orthorhombic As1 Rh2 Si1 (Pmn21) by r2SCAN → volume 14.7 Å³/atom